Computed values

According to HSE06 hybrid DFT, NaLiGeTeO6 (space group R3, No. 146) has a strong-absorption edge at α = 10 × 10⁴ cm⁻¹ of 6.064 eV, a R at 589 nm of 6.791 %, a refractive index n (λ = 589 nm) of 1.705, an extinction coefficient k at 589 nm of 0.000, a refractive index n (λ = 193 nm) of 2.026 and an extinction coefficient k at 193 nm of 0.256.